Relaxed structures from a DFT study of Au on Ga's site at the As core of the Lomer edge dislocation in GaAs (F-43m)

They can include metastable forms and reference structures, such as a clean host or a free molecule. Learned potentials proposed many of the starting structures, and made any amorphous part.

The defect in the dipole's cell (As280AuGa279), relaxed in r2SCAN:
560
Lattice="19.9079 -20.1493 -2.0116 19.9108 20.1493 1.9971 0 0 16.0337" pbc="T T T"
Ga 19.955 -17.993 -0.012
As 22.054 -16.561 -0.012
As 18.101 -16.468 0.001
Ga 24.446 -12.285 -0.012
Ga 20.459 -12.243 -0.01
Ga 16.554 -12.145 -0.011
Ga 12.635 -11.982 -0.011
As 26.519 -10.886 -0.011
As 18.54 -10.754 -0.01
As 22.469 -10.807 -0.012
As 10.616 -10.67 -0.005
As 14.641 -10.676 -0.01
Ga 8.621 -6.674 0
Ga 12.606 -6.674 -0.009
Ga 16.516 -6.565 -0.01
Ga 20.39 -6.476 -0.01
Ga 24.405 -6.459 -0.011
Ga 28.499 -6.366 -0.011
Ga 32.576 -6.37 -0.011
As 10.614 -5.368 -0.004
As 6.712 -5.226 -0.001
As 14.516 -5.227 -0.007
As 18.372 -5.037 -0.008
As 22.335 -5.025 -0.009
As 26.378 -4.967 -0.011
As 34.676 -4.966 -0.013
As 30.535 -4.845 -0.012
Ga 9.4 -1.248 -0.006
Ga 11.833 -1.25 -0.001
Ga 5.557 -0.824 -0.003
Ga 15.68 -0.826 -0.005
Ga 1.553 -0.735 -0.001
Ga 19.696 -0.741 -0.007
Ga 23.732 -0.689 -0.008
Ga 37.334 -0.675 -0.014
Ga 27.846 -0.577 -0.01
Au 33.605 -0.636 -0.002
Ga 32.233 2.623 1.869
As 19.535 -19.398 1.988
Ga 18.311 -15.076 2.003
Ga 22.267 -15.141 1.993
As 20.345 -13.658 1.998
As 24.355 -13.74 1.991
As 16.468 -13.522 1.991
Ga 18.548 -9.362 1.994
Ga 22.476 -9.363 1.993
Ga 26.516 -9.392 1.992
Ga 10.615 -9.329 1.999
Ga 14.639 -9.332 1.993
As 8.602 -8.015 2.004
As 12.628 -8.015 1.996
As 16.591 -7.933 1.995
As 20.485 -7.899 1.994
As 24.48 -7.924 1.993
As 28.518 -7.877 1.991
Ga 10.613 -4.037 2
Ga 6.832 -3.865 2.005
Ga 14.395 -3.866 1.997
Ga 18.175 -3.626 1.996
Ga 22.151 -3.592 1.995
Ga 26.26 -3.5 1.989
Ga 34.759 -3.514 2.01
Ga 30.618 -3.359 2.016
As 8.785 -2.522 1.996
As 12.443 -2.524 2.006
As 5.107 -2.216 2
As 16.12 -2.216 1.999
As 20.06 -2.146 1.997
As 24.073 -2.112 1.993
As 36.955 -2.114 1.98
As 28.255 -2.013 1.983
As 32.807 -2.027 1.977
Ga 8.191 1.905 1.999
Ga 13.04 1.903 2.003
Ga 4.061 2.099 2.001
Ga 17.174 2.094 2
Ga 21.19 2.148 1.998
Ga 25.13 2.213 1.993
Ga 35.971 2.242 1.983
Ga 28.771 2.715 1.998
As 10.617 3.099 2.001
As 6.249 3.461 1.997
As 14.987 3.456 2.003
As 19.093 3.581 2.002
As 23.064 3.643 2
As 34.257 3.909 1.982
As 26.75 3.963 2.006
As 30.539 4.278 1.994
Ga 8.607 7.717 2
Ga 12.63 7.716 2.001
Ga 16.698 7.861 2.002
Ga 20.688 7.898 2.002
Ga 24.581 8.016 1.999
Ga 28.506 8.174 1.996
As 10.618 9.239 2.001
As 14.624 9.26 2.001
As 18.677 9.332 2.002
As 22.595 9.401 2
As 26.497 9.477 1.999
Ga 24.622 13.588 1.999
Ga 16.733 13.691 2
Ga 20.744 13.679 1.999
As 18.801 15.128 1.998
As 22.766 15.113 1.997
Ga 19.936 -18.005 3.994
As 22.037 -16.568 3.994
As 18.062 -16.507 3.994
Ga 24.443 -12.286 3.996
Ga 20.458 -12.243 4.002
Ga 16.55 -12.147 3.995
Ga 12.636 -11.977 4.001
As 26.518 -10.888 3.996
As 18.538 -10.756 3.997
As 22.468 -10.807 3.998
As 10.616 -10.668 4.005
As 14.642 -10.673 3.999
Ga 8.622 -6.673 4.008
Ga 12.606 -6.674 4
Ga 16.515 -6.564 3.998
Ga 20.388 -6.476 3.998
Ga 24.402 -6.46 3.996
Ga 28.481 -6.387 4.004
Ga 32.576 -6.388 4.005
As 10.614 -5.368 4.005
As 6.713 -5.226 4.007
As 14.516 -5.227 4.002
As 18.371 -5.037 4
As 22.333 -5.025 3.999
As 26.374 -4.968 3.993
As 34.689 -5 4.004
As 30.519 -4.878 4.003
Ga 9.396 -1.246 4.003
Ga 11.83 -1.247 4.007
Ga 5.542 -0.824 4.005
Ga 15.682 -0.825 4.003
Ga 1.518 -0.738 4.002
Ga 19.702 -0.742 4.001
Ga 23.746 -0.694 3.996
Ga 33.178 -0.671 3.971
Ga 37.285 -0.696 3.978
Ga 27.846 -0.618 3.983
As 7.744 0.519 4
As 13.484 0.518 4.008
As 3.667 0.693 4.002
As 17.559 0.691 4.004
As 21.594 0.748 4.001
As 25.634 0.826 3.997
As 35.401 0.826 3.968
As 29.29 1.358 3.988
As 31.779 1.353 3.962
Ga 10.617 4.63 4.005
Ga 6.411 4.907 4.003
Ga 14.823 4.903 4.007
Ga 18.876 5.005 4.006
Ga 22.845 5.055 4.004
Ga 26.667 5.323 4.007
Ga 34.362 5.288 3.975
Ga 30.529 5.575 3.99
As 8.586 6.208 4.004
As 12.649 6.206 4.005
As 16.788 6.404 4.007
As 20.806 6.475 4.006
As 24.653 6.647 4.008
As 28.518 6.843 4.001
As 32.537 6.843 3.995
Ga 10.62 10.747 4.005
Ga 14.631 10.755 4.006
Ga 18.668 10.781 4.005
Ga 22.589 10.793 4.005
Ga 26.5 10.821 4.004
As 16.666 12.218 4.003
As 24.548 12.219 4.003
As 12.627 12.269 4.004
As 20.652 12.252 4.003
Ga 22.96 16.527 4.002
Ga 18.972 16.566 4.002
As 21.076 18.005 3.996
As 19.533 -19.401 6.002
Ga 18.29 -15.101 6.001
Ga 22.259 -15.146 5.999
As 20.33 -13.672 5.999
As 24.349 -13.744 5.998
As 16.474 -13.517 6.003
Ga 18.545 -9.363 6.002
Ga 22.476 -9.36 6
Ga 26.51 -9.4 6.003
Ga 10.615 -9.328 6.009
Ga 14.64 -9.329 6.003
As 8.602 -8.014 6.012
As 12.628 -8.014 6.005
As 16.591 -7.931 6.003
As 20.483 -7.9 6.002
As 24.48 -7.923 6
As 28.512 -7.889 6.004
Ga 10.612 -4.036 6.009
Ga 6.831 -3.864 6.013
Ga 14.394 -3.865 6.005
Ga 18.175 -3.626 6.004
Ga 22.15 -3.593 6.003
Ga 26.246 -3.516 5.999
Ga 34.801 -3.532 5.997
Ga 30.542 -3.379 6.002
As 8.784 -2.522 6.005
As 12.442 -2.523 6.014
As 5.104 -2.216 6.009
As 16.12 -2.216 6.008
As 20.061 -2.146 6.005
As 24.074 -2.113 6.002
As 36.965 -2.114 5.993
As 28.24 -2.019 5.998
As 32.808 -2.028 6.012
Ga 8.184 1.903 6.006
Ga 13.041 1.902 6.011
Ga 4.048 2.095 6.007
Ga 17.178 2.093 6.008
Ga 21.197 2.145 6.006
Ga 25.139 2.206 6.002
Ga 35.908 2.192 5.977
Ga 28.799 2.683 5.993
Ga 32.258 2.669 5.977
As 10.615 3.097 6.008
As 6.24 3.458 6.005
As 14.989 3.455 6.011
As 19.098 3.579 6.009
As 23.073 3.64 6.007
As 26.774 3.941 6.003
As 34.277 3.935 5.994
As 30.533 4.282 5.998
Ga 8.605 7.715 6.009
Ga 12.63 7.714 6.01
Ga 16.7 7.859 6.011
Ga 20.689 7.897 6.01
Ga 24.581 8.018 6.011
Ga 28.508 8.174 6.004
As 10.617 9.235 6.008
As 14.625 9.257 6.008
As 18.678 9.331 6.009
As 22.595 9.402 6.01
As 26.499 9.477 6.008
Ga 24.622 13.588 6.008
Ga 16.748 13.668 6.018
Ga 20.747 13.677 6.007
As 18.803 15.124 6.005
As 22.767 15.113 6.006
Ga 19.936 -18.005 8.011
As 22.038 -16.567 8.004
As 18.062 -16.507 8.008
Ga 24.44 -12.29 8.002
Ga 20.457 -12.243 7.998
Ga 16.55 -12.146 8.011
Ga 12.636 -11.977 8.011
As 26.514 -10.894 8.004
As 18.537 -10.756 8.006
As 22.467 -10.808 8.001
As 10.616 -10.668 8.012
As 14.642 -10.673 8.007
Ga 8.621 -6.673 8.018
Ga 12.606 -6.673 8.009
Ga 16.515 -6.564 8.008
Ga 20.388 -6.476 8.006
Ga 24.399 -6.464 8.006
Ga 28.477 -6.389 8.006
Ga 32.576 -6.391 8.005
As 10.614 -5.367 8.013
As 6.712 -5.225 8.015
As 14.515 -5.226 8.011
As 18.371 -5.037 8.008
As 22.333 -5.025 8.007
As 26.371 -4.971 8.006
As 34.682 -4.984 8.005
As 30.522 -4.871 8.005
Ga 9.395 -1.246 8.011
Ga 11.83 -1.247 8.015
Ga 5.539 -0.824 8.014
Ga 15.683 -0.825 8.012
Ga 1.516 -0.741 8.015
Ga 19.704 -0.742 8.01
Ga 23.747 -0.697 8.009
Ga 37.291 -0.703 8.003
Ga 27.842 -0.623 8.007
Ga 33.21 -0.633 8.005
As 7.742 0.518 8.009
As 13.484 0.518 8.016
As 3.663 0.692 8.012
As 17.561 0.691 8.013
As 21.596 0.747 8.011
As 25.635 0.823 8.01
As 35.41 0.827 8.002
As 29.286 1.355 8.005
As 31.773 1.354 8.005
Ga 10.616 4.628 8.012
Ga 6.406 4.904 8.01
Ga 14.824 4.901 8.014
Ga 18.879 5.002 8.013
Ga 22.85 5.052 8.012
Ga 26.68 5.308 8.008
Ga 34.372 5.297 8.003
Ga 30.53 5.573 8.005
As 8.582 6.204 8.011
As 12.649 6.203 8.012
As 16.79 6.401 8.014
As 20.811 6.472 8.013
As 24.664 6.637 8.011
As 28.52 6.842 8.008
As 32.538 6.841 8.003
Ga 10.617 10.738 8.015
Ga 14.634 10.745 8.015
Ga 18.674 10.772 8.017
Ga 22.588 10.796 8.013
Ga 26.5 10.822 8.012
As 16.672 12.205 8.018
As 24.548 12.22 8.011
As 12.627 12.257 8.015
As 20.651 12.253 8.012
Ga 22.958 16.527 8.01
Ga 18.981 16.556 8.008
As 21.072 18.005 8.006
As 19.535 -19.398 10.017
Ga 18.311 -15.076 10
Ga 22.266 -15.142 10.007
As 20.345 -13.658 10.001
As 24.354 -13.742 10.007
As 16.468 -13.522 10.014
Ga 18.547 -9.362 10.01
Ga 22.474 -9.364 10.008
Ga 26.509 -9.401 10.007
Ga 10.616 -9.33 10.018
Ga 14.639 -9.332 10.013
As 8.602 -8.016 10.021
As 12.628 -8.015 10.014
As 16.59 -7.933 10.012
As 20.484 -7.899 10.01
As 24.478 -7.926 10.01
As 28.511 -7.89 10.007
Ga 10.613 -4.036 10.018
Ga 6.831 -3.864 10.021
Ga 14.395 -3.865 10.013
Ga 18.175 -3.625 10.013
Ga 22.15 -3.593 10.012
Ga 26.246 -3.516 10.014
Ga 34.801 -3.532 10.013
Ga 30.542 -3.379 10.009
As 8.784 -2.522 10.013
As 12.442 -2.523 10.022
As 5.105 -2.216 10.018
As 16.12 -2.216 10.016
As 20.061 -2.146 10.015
As 24.074 -2.113 10.014
As 36.964 -2.114 10.013
As 28.24 -2.019 10.016
As 32.808 -2.028 9.999
Ga 8.184 1.903 10.014
Ga 13.041 1.902 10.019
Ga 4.048 2.095 10.017
Ga 17.178 2.093 10.017
Ga 21.197 2.145 10.016
Ga 25.138 2.206 10.017
Ga 35.908 2.192 10.026
Ga 28.799 2.683 10.018
Ga 32.258 2.669 10.032
As 10.615 3.097 10.017
As 6.24 3.458 10.013
As 14.989 3.455 10.02
As 19.098 3.579 10.019
As 23.073 3.64 10.017
As 26.774 3.941 10.012
As 34.277 3.935 10.011
As 30.532 4.282 10.012
Ga 8.603 7.711 10.016
Ga 12.63 7.709 10.017
Ga 16.701 7.855 10.018
Ga 20.693 7.892 10.017
Ga 24.582 8.017 10.011
Ga 28.508 8.174 10.012
As 10.616 9.229 10.017
As 14.626 9.251 10.017
As 18.682 9.323 10.018
As 22.596 9.401 10.014
As 26.499 9.476 10.014
Ga 24.621 13.589 10.016
Ga 16.747 13.674 10.017
Ga 20.747 13.676 10.017
As 18.802 15.126 10.015
As 22.765 15.114 10.014
Ga 19.954 -17.994 12.018
As 22.053 -16.561 12.011
As 18.102 -16.468 12.001
Ga 24.445 -12.285 12.012
Ga 20.458 -12.243 12.011
Ga 16.554 -12.145 12.016
Ga 12.635 -11.982 12.024
As 26.518 -10.887 12.014
As 18.54 -10.754 12.014
As 22.469 -10.808 12.012
As 10.616 -10.67 12.022
As 14.641 -10.676 12.016
Ga 8.622 -6.674 12.025
Ga 12.606 -6.674 12.018
Ga 16.516 -6.565 12.015
Ga 20.388 -6.476 12.015
Ga 24.401 -6.462 12.015
Ga 28.481 -6.387 12.008
Ga 32.576 -6.388 12.006
As 10.614 -5.368 12.021
As 6.713 -5.226 12.023
As 14.515 -5.227 12.018
As 18.371 -5.037 12.017
As 22.333 -5.025 12.016
As 26.374 -4.969 12.019
As 34.688 -5 12.006
As 30.519 -4.879 12.008
Ga 9.396 -1.246 12.019
Ga 11.831 -1.247 12.024
Ga 5.542 -0.824 12.023
Ga 15.682 -0.825 12.02
Ga 1.518 -0.738 12.029
Ga 19.703 -0.742 12.019
Ga 23.746 -0.694 12.021
Ga 33.178 -0.672 12.04
Ga 37.285 -0.696 12.027
Ga 27.845 -0.618 12.031
As 7.744 0.519 12.018
As 13.484 0.518 12.025
As 3.667 0.693 12.021
As 17.56 0.691 12.022
As 21.594 0.748 12.021
As 25.633 0.826 12.022
As 35.401 0.827 12.035
As 29.291 1.358 12.023
As 31.78 1.353 12.047
Ga 10.617 4.628 12.021
Ga 6.41 4.905 12.018
Ga 14.823 4.901 12.024
Ga 18.877 5.003 12.022
Ga 22.845 5.054 12.021
Ga 26.667 5.323 12.009
Ga 34.362 5.288 12.03
Ga 30.529 5.575 12.021
As 8.585 6.206 12.021
As 12.649 6.203 12.023
As 16.788 6.401 12.024
As 20.808 6.473 12.023
As 24.653 6.646 12.014
As 28.518 6.843 12.015
As 32.536 6.844 12.012
Ga 10.617 10.737 12.019
Ga 14.634 10.745 12.019
Ga 18.674 10.772 12.019
Ga 22.59 10.792 12.02
Ga 26.5 10.821 12.019
As 16.671 12.205 12.016
As 24.548 12.219 12.018
As 12.627 12.257 12.018
As 20.653 12.25 12.02
Ga 22.959 16.526 12.02
Ga 18.98 16.557 12.022
As 21.072 18.005 12.019
As 19.585 -19.393 14.019
Ga 18.31 -15.076 14.018
Ga 22.27 -15.14 14.017
As 20.346 -13.659 14.017
As 24.357 -13.739 14.016
As 16.473 -13.517 14.019
Ga 18.548 -9.362 14.018
Ga 22.476 -9.363 14.017
Ga 26.516 -9.392 14.019
Ga 10.614 -9.329 14.025
Ga 14.64 -9.332 14.02
As 8.601 -8.015 14.029
As 12.628 -8.016 14.022
As 16.591 -7.932 14.02
As 20.485 -7.899 14.019
As 24.48 -7.924 14.019
As 28.518 -7.877 14.02
Ga 10.613 -4.037 14.025
Ga 6.833 -3.865 14.029
Ga 14.396 -3.866 14.021
Ga 18.175 -3.626 14.021
Ga 22.151 -3.592 14.02
Ga 26.26 -3.5 14.023
Ga 34.757 -3.512 13.999
Ga 30.62 -3.358 13.994
As 8.785 -2.522 14.021
As 12.443 -2.524 14.03
As 5.108 -2.216 14.027
As 16.12 -2.216 14.025
As 20.06 -2.146 14.023
As 24.073 -2.112 14.024
As 36.956 -2.114 14.025
As 28.255 -2.013 14.03
As 32.807 -2.021 14.04
Ga 8.191 1.904 14.022
Ga 13.04 1.902 14.028
Ga 4.061 2.099 14.024
Ga 17.174 2.094 14.025
Ga 21.19 2.148 14.024
Ga 25.13 2.212 14.026
Ga 35.971 2.243 14.02
Ga 28.771 2.715 14.013
As 10.617 3.098 14.026
As 6.248 3.461 14.022
As 14.987 3.456 14.029
As 19.093 3.581 14.027
As 23.065 3.643 14.025
As 34.257 3.91 14.023
As 26.749 3.963 14.01
As 30.538 4.278 14.017
Ga 8.605 7.715 14.025
Ga 12.63 7.714 14.026
Ga 16.699 7.859 14.027
Ga 20.688 7.898 14.027
Ga 24.581 8.016 14.023
Ga 28.506 8.174 14.02
As 10.617 9.235 14.026
As 14.625 9.257 14.027
As 18.677 9.331 14.028
As 22.595 9.401 14.024
As 26.497 9.477 14.023
Ga 24.623 13.587 14.024
Ga 16.748 13.668 14.017
Ga 20.748 13.676 14.025
As 18.804 15.123 14.025
As 22.767 15.113 14.023
Ga 32.233 2.624 14.139
As 7.753 0.52 16.026
As 13.483 0.518 16.034
As 3.689 0.696 16.029
As 17.555 0.692 16.03
As 21.584 0.75 16.028
As 25.614 0.826 16.027
As 35.548 0.912 16.018
As 31.71 1.165 16.02
As 29.234 1.42 16.022
Ga 10.618 4.63 16.03
Ga 6.412 4.907 16.027
Ga 14.823 4.903 16.032
Ga 18.875 5.005 16.031
Ga 22.843 5.056 16.029
Ga 26.67 5.318 16.025
Ga 34.375 5.285 16.019
Ga 30.519 5.57 16.022
As 8.587 6.208 16.03
As 12.649 6.206 16.031
As 16.787 6.404 16.032
As 20.805 6.476 16.031
As 24.655 6.643 16.028
As 28.514 6.846 16.024
As 32.536 6.832 16.02
Ga 10.62 10.747 16.029
Ga 14.631 10.755 16.029
Ga 18.667 10.781 16.032
Ga 22.588 10.793 16.029
Ga 26.5 10.82 16.028
As 16.666 12.218 16.031
As 24.548 12.219 16.028
As 12.627 12.269 16.03
As 20.651 12.252 16.029
Ga 22.96 16.526 16.027
Ga 18.972 16.565 16.028
As 21.076 18.005 16.029
